Calculations on the aqueous cleavage of the Si-H bond of Si(OSiH3)(SiH3)2-H (a cluster model of silicon's native oxide) by OH⁻ with N(CH3)4⁺ (3 further explicit waters, etchant at 1 mol/L, its parts already together, associative path) with ωB97M-V/C-PCM//B3LYP-D4 (remark: this method missed its lab check) yield a Gibbs free energy of the reactant complex relative to the separated reactants at 25 °C of 33.6 kJ mol⁻¹, a G_rel of the Si–O bond-forming, H-transfer transition state TS1 (25 °C, zero at separated reactants) of 20.5 kJ mol⁻¹, a ΔG of the first intermediate (adduct) vs. separated reactants at 25 °C of -11.1 kJ mol⁻¹, a Gibbs free energy of the second intermediate (bond cleaved, new group on the central atom) relative to the separated reactants at 25 °C of 11.2 kJ mol⁻¹ and a Gibbs energy ΔG of the post-reactive complex relative to the reactants at infinite separation (25 °C) of -101.4 kJ mol⁻¹.
Calculations on the aqueous cleavage of the Ge-O bond of Ge(OH)F2-OSiH3 (a cluster model of SiGe's oxide) by HCl (3 further explicit waters, etchant at 1 mol/L, its parts already together, associative path) with r2SCAN-D4/SMD//B3LYP-D4 (remark: this method missed its lab check) yield a Gibbs free energy of the reactant complex relative to the separated reactants at 25 °C of 18.4 kJ mol⁻¹, a ΔG_TS1 relative to the sum of the isolated reactants (Ge–Cl bond making, T = 25 °C) of 21.9 kJ mol⁻¹, a ΔG of the first intermediate (adduct) vs. separated reactants at 25 °C of -13.9 kJ mol⁻¹, a Gibbs free energy of TS2 (Ge–O bond formation with H transfer) relative to the separated reactants at 25 °C of 5.4 kJ mol⁻¹, a ΔG(IM2) relative to isolated reactants (adduct, T = 25 °C) of -20.9 kJ mol⁻¹ and a TS3 Gibbs energy vs. free reactants (2 H transfers, 25 °C) of -1.9 kJ mol⁻¹.
With LC-ωPBE-D3(BJ)/SMD//B3LYP-D4, we obtain for the aqueous cleavage of the Si-N bond of Si(OH)3-NH2 (a cluster model of silicon nitride) by HF2⁻ (no further explicit waters, etchant at 1 mol/L, associative path) (remark: this method missed its lab check; with so few waters the separated reactants lie too high, so the etchant seems too reactive) a Gibbs free energy of the reactant complex relative to the separated reactants at 25 °C of 2.7 kJ mol⁻¹, a ΔG_TS1 relative to the sum of the isolated reactants (Si–F bond making, T = 25 °C) of 44.6 kJ mol⁻¹, a ΔG of the first intermediate (adduct) vs. separated reactants at 25 °C of 19.5 kJ mol⁻¹, a Gibbs free energy of the second transition state (H transfer) relative to the separated reactants at 25 °C of 58.3 kJ mol⁻¹, a ΔG(IM2) relative to isolated reactants (adduct, T = 25 °C) of -12.2 kJ mol⁻¹ and a TS3 free energy vs. free reactants (Si-N bond rupture, 25 °C) of 3.1 kJ mol⁻¹.
Calculations on oxidation in aqueous solution of the Si-Si bond in Si(OH)-Si at a corner atom of a ten-silicon-atom cage capped with H, mimicking a (111) face, by H2O2 together with NH3 (extra explicit H2O: 3, etchant: 1 M and preassociated, oxidation: multistep) with ωB97M-V/C-PCM//B3LYP-D4 (remark: this method missed its lab check) yield a Gibbs free energy of the reactant complex relative to the separated reactants at 25 °C of 18.9 kJ mol⁻¹, a ΔG_TS1 relative to the sum of the isolated reactants (Si–O bond making, T = 25 °C) of 51.2 kJ mol⁻¹, a ΔG of the first intermediate (adduct) vs. separated reactants at 25 °C of 36.6 kJ mol⁻¹, a Gibbs free energy of the second intermediate (bond cleaved, new group on the central atom) relative to the separated reactants at 25 °C of 62.4 kJ mol⁻¹ and a Gibbs energy ΔG of the post-reactive complex relative to the reactants at infinite separation (25 °C) of -479.5 kJ mol⁻¹.
Calculations on H3O⁺-assisted Ge–O bond scission of GeH3-OH by aqueous HF (associative mechanism, 3 additional explicit waters, preformed etchant complex at 1 mol/L) with ωB97M-V/C-PCM//B3LYP-D4 (remark: this method missed its lab check) yield a Gibbs free energy of the reactant complex relative to the separated reactants at 25 °C of 6.2 kJ mol⁻¹.
Calculations on the breaking of the Al-N bond in a cluster model of AlN, AlCl2(H2O)-NHAl(OH)2(H2O), on reaction with F⁻ in the aqueous phase (3 additional explicit H₂O, etchant at 1 mol L⁻¹, path starting with binding of the new group at the metal center) with LC-ωPBE-D3(BJ)/SMD//B3LYP-D4 (remark: this method missed its lab check; includes the metal's uptake of water; the metal may hold too few waters; forms with a further bridge, which can be much lower, were left out) yield a Gibbs free energy of the reactant complex relative to the separated reactants at 25 °C of -14.4 kJ mol⁻¹, a Gibbs free energy of the first transition state (Al-F bond formation and 2 H transfers) relative to the separated reactants at 25 °C of 19.6 kJ mol⁻¹, a Gibbs energy with respect to the infinitely separated reactants of the intermediate with the bond intact and a new group other than water coordinated to the metal at 25 °C of -36.1 kJ mol⁻¹, a free energy of the second transition state (Al–N bond breaking) relative to the isolated reactants at 25 °C of 23.8 kJ mol⁻¹ and a Gibbs energy ΔG of the post-reactive complex relative to the reactants at infinite separation (25 °C) of -62.1 kJ mol⁻¹.
Calculations on the aqueous cleavage of the Ti-N bond of Ti(OOH)(OH)2-NHTi(OH)3 (a cluster model of titanium nitride in peroxide) by H2O2 (keeping its O-O bond) (3 additional explicit H₂O, etchant at 1 mol L⁻¹, path starting with binding of the new group at the metal center) with ωB97M-V/SMD//B3LYP-D4 (remark: this method missed its lab check; includes the metal's uptake of water; the metal may hold too few waters; forms with a further bridge, which can be much lower, were left out) yield a Gibbs free energy of the reactant complex relative to the separated reactants at 25 °C of -1.2 kJ mol⁻¹, a ΔG_TS1 relative to the sum of the isolated reactants (Ti–O bond making, T = 25 °C) of 16.1 kJ mol⁻¹, a Gibbs free energy of the first intermediate (bond intact, new non-water ligand on the metal) relative to the separated reactants at 25 °C of 5.9 kJ mol⁻¹, a Gibbs free energy of the second intermediate (bond intact, new non-water ligand on the metal) relative to the separated reactants at 25 °C of -30.5 kJ mol⁻¹, a ΔG(separated reactants → H-transfer TS3) at 25 °C of -27.0 kJ mol⁻¹ and a free-energy change from the separated reactants to the third intermediate at 25 °C (scissile bond intact, incoming non-water group coordinated to the metal) of -59.2 kJ mol⁻¹.
Calculations on aq. H2O2 oxidation of Ge(OH)F2-SiH3 (Ge-Si bond, SiGe cluster model) (3 additional explicit water molecules, 1 M etchant, stepwise oxidation) with LC-ωPBE-D3(BJ)/SMD//B3LYP-D4 (remark: this method missed its lab check) yield a Gibbs free energy of the reactant complex relative to the separated reactants at 25 °C of 22.3 kJ mol⁻¹, a Gibbs energy of the first intermediate relative to the separated reactants (with the bond broken and nothing in its place, 25 °C) of 2.1 kJ/mol, a free energy of INT2 (bond broken, no replacement group bound) with respect to the isolated reactants at 25 °C of -11.0 kJ mol⁻¹, a Gibbs energy of the third transition state relative to the separated reactants (Si-O forms, Si-O breaks and 2 H transfers, 25 °C) of 50.8 kJ/mol, a ΔG(INT3) vs. separated reactants, bond cleaved with no group replacing it, T = 25 °C of -7.4 kJ mol⁻¹ and a relative Gibbs energy of TS4 (2 H transfers, 25 °C, separated reactants taken as zero) of -5.0 kJ mol⁻¹.
Calculations on aqueous H2O2/HCl oxidation of the Si-H bond, with Si(OSiH3)2(SiH3)-H as a cluster model of the native oxide of silicon (3 extra explicit H2O, preassociated etchant at 1 mol/L, concerted oxidation) with LC-ωPBE-D3(BJ)/SMD//B3LYP-D4 (remark: this method missed its lab check) yield a Gibbs free energy of the reactant complex relative to the separated reactants at 25 °C of 34.9 kJ mol⁻¹, a ΔG‡ vs separated reactants (Si–O and H–O formation, Si–H and O–O cleavage, transfer of 2 H, 25 °C) of 144.8 kJ mol⁻¹ and a Gibbs energy ΔG of the post-reactive complex relative to the reactants at infinite separation (25 °C) of -444.2 kJ mol⁻¹.
Calculations on the aqueous cleavage of the Si-O bond of Si(OH)3-OAl(OH)3⁻ (a cluster model of a silicate of Al) by water (helped by H3PO4) (3 additional explicit water molecules, 1 M etchant, associative mechanism) with ωB97M-V/SMD//B3LYP-D4 (remark: this method missed its lab check; includes the metal's uptake of water; the metal may hold too few waters; forms with a further bridge, which can be much lower, were left out) yield a Gibbs free energy of the reactant complex relative to the separated reactants at 25 °C of -15.1 kJ mol⁻¹, a ΔG(IM2) relative to isolated reactants (adduct, T = 25 °C) of 41.6 kJ mol⁻¹ and a Gibbs energy ΔG of the post-reactive complex relative to the reactants at infinite separation (25 °C) of -4.6 kJ mol⁻¹.
Calculations on the aqueous cleavage of the Si-O bond of Si(CH=CH2)(CH3)2-OSiH3 (a cluster model of a silylated oxide or low-k film) by F⁻ (3 additional explicit water molecules, 1 M etchant, associative mechanism) with ωB97M-V/SMD//B3LYP-D4 (remark: this method missed its lab check) yield a Gibbs free energy of the reactant complex relative to the separated reactants at 25 °C of 35.1 kJ mol⁻¹, a ΔG_TS1 relative to the sum of the isolated reactants (Si–F bond making, T = 25 °C) of 82.8 kJ mol⁻¹, a ΔGIM relative to the sum of the isolated reactants (adduct intermediate, T = 25 °C) of 68.2 kJ mol⁻¹, a free energy of the second transition state (Si–O bond breaking) relative to the isolated reactants at 25 °C of 73.6 kJ mol⁻¹ and a Gibbs energy ΔG of the post-reactive complex relative to the reactants at infinite separation (25 °C) of 55.5 kJ mol⁻¹.
With PBE0-D3(BJ)/SMD//B3LYP-D4, we obtain for the aqueous cleavage of the Ge-Ge bond of GeH3-GeH3 (a cluster model of germanium) by water (helped by H3PO4) (adduct-free direct pathway, 1 M etchant, 3 added explicit waters) (remark: this method missed its lab check) a Gibbs free energy of the reactant complex relative to the separated reactants at 25 °C of 21.5 kJ mol⁻¹, a first-step activation free energy measured from the separated reactants (Ge–O formation with Ge–Ge scission and H transfer, 25 °C) of 171.3 kJ mol⁻¹, a relative Gibbs energy ΔG of the intermediate (bond cleaved, incoming group bound to the central atom, 25 °C, separated reactants as zero) of 165.3 kJ mol⁻¹, a Gibbs energy ΔG at 25 °C of transition state 2 (2 hydrogen transfers) referenced to infinitely separated reactants of 164.1 kJ mol⁻¹ and a Gibbs energy ΔG of the post-reactive complex relative to the reactants at infinite separation (25 °C) of 45.9 kJ mol⁻¹.
With ωB97M-V/SMD//B3LYP-D4, we obtain for OH⁻ attack on a WO2(OH)-OWO2OH cluster representing WO3 with W–O bond rupture in aqueous medium (1 M etchant, +6 explicit H2O, hydrolytic cleavage) (remark: this method missed its lab check; includes the metal's uptake of water; the metal may hold too few waters; forms with a further bridge, which can be much lower, were left out) a Gibbs free energy of the reactant complex relative to the separated reactants at 25 °C of -127.0 kJ mol⁻¹, a free energy barrier to W–O bond breaking measured from the isolated reactants at 25 °C of -90.4 kJ mol⁻¹ and a Gibbs energy ΔG of the post-reactive complex relative to the reactants at infinite separation (25 °C) of -103.5 kJ mol⁻¹.
Calculations on the aqueous cleavage of the Si-Si bond of SiF3-SiH2F (a cluster model of silicon) by water (3 further explicit waters, in pure water, associative path) with ωB97M-V/SMD//B3LYP-D4 (remark: this method missed its lab check) yield a Gibbs free energy of the reactant complex relative to the separated reactants at 25 °C of 1.4 kJ mol⁻¹, a G_rel of the Si–O bond-forming, H-transfer transition state TS1 (25 °C, zero at separated reactants) of 43.2 kJ mol⁻¹, a ΔGIM relative to the sum of the isolated reactants (adduct intermediate, T = 25 °C) of 2.1 kJ mol⁻¹, a Gibbs free energy change from the separate reactants to transition state 2 (Si–Si bond rupture with 3 H transfers) at 25 °C of 79.7 kJ mol⁻¹ and a Gibbs energy ΔG of the post-reactive complex relative to the reactants at infinite separation (25 °C) of -107.6 kJ mol⁻¹.
With ωB97M-V/C-PCM//B3LYP-D4, we obtain for the aqueous cleavage of the Zr-O bond of Zr(OSiH3)2(OH)-OSiH3 (a cluster model of a silicate of Zr) by OH⁻ (3 further explicit waters, etchant at 1 mol/L, hydrolysis) (remark: this method missed its lab check; includes the metal's uptake of water; the metal may hold too few waters; forms with a further bridge, which can be much lower, were left out) a Gibbs free energy of the reactant complex relative to the separated reactants at 25 °C of -97.6 kJ mol⁻¹ and a Gibbs energy ΔG of the post-reactive complex relative to the reactants at infinite separation (25 °C) of -69.1 kJ mol⁻¹.
With PBE0-D3(BJ)/SMD//B3LYP-D4, we obtain for the aqueous cleavage of the Si-Ge bond of SiH-Ge at a corner of a ten-atom cage cut from silicon and capped with H, as on a (111) face, with Si elsewhere (a cluster model of SiGe) by HF (3 further explicit waters, etchant at 1 mol/L, associative path) (remark: this method missed its lab check) a Gibbs free energy of the reactant complex relative to the separated reactants at 25 °C of 25.8 kJ mol⁻¹, a G_rel of the Si–F bond-forming, H-transfer transition state TS1 (25 °C, zero at separated reactants) of 88.9 kJ mol⁻¹, a ΔG of the first intermediate (adduct) vs. separated reactants at 25 °C of 82.6 kJ mol⁻¹, a Gibbs free energy of the second intermediate (bond cleaved, new group on the central atom) relative to the separated reactants at 25 °C of 90.3 kJ mol⁻¹, a ΔG(separated reactants → H-transfer TS3) at 25 °C of 92.6 kJ mol⁻¹ and a Gibbs energy ΔG of the post-reactive complex relative to the reactants at infinite separation (25 °C) of 13.7 kJ mol⁻¹.